formula	case	method	remark	out-of-plane IR intensity per cell [km/mol]
otherwise H-covered Si(001)-2×1	band of the twist of SiH2 bonded to Cl and Ge (one mode per cell) at the reacting site after the step SiH2Cl2(g) → SiH2Cl* + Cl* (at the two atoms of one dimer (bare Si and bare Ge)), 2.4 nm² cell	rev-vdW-DF2	not checked against measurements; the product may have lower forms	0.0